r2SCAN+U predicts that Cs2RbWF6 in #225 has a mean atomic volume of 21.0 Å³ per atom.